Calculated properties

ordered Si0.75Ge0.25O2 [C2] was studied in r2SCAN meta-GGA (remark: doubtful: it includes the strain energy of another functional's geometry), where its energy relative to the composition-weighted average of SiO2 and GeO2 in their P41212 forms equals 6.352 meV/atom.